First-principles data

WC gives SnFeSi (No. 139) a magnetization M of 0.10 μB/atom.
r²SCAN gives Rh2CoNi (C2/m) a magnetization M of 1.09 μB/atom.
HSE03 predicts that Rh2FeTi3 (No. 123) (remark: doubtful: the cells may be in different spin or electronic states, so their differences needn't come from the stated change) has a C11 of 369.1 GPa, a C12 of 91.74 GPa, a C13 of 140.9 GPa, a C33 of 321.7 GPa and a C44 of -61.67 GPa.
MACE-MPA-0 (machine-learned potential) gives In3Cd3P3SeS2 (No. 8) a polycrystalline shear modulus in the Voigt-Reuss-Hill approximation of 20.44 GPa, a VRH-averaged elastic modulus E of 54.68 GPa, an ω_max(Γ) of the simulation cell of 313.1 cm⁻¹, an energy of mixing ΔE_mix (reference states: CdInPS and CdInPSe, both in space group R3m) of -1.777 meV per atom, a Hill-averaged Poisson ratio of 0.337 and a polycrystalline longitudinal sound velocity of 4.195 km s⁻¹.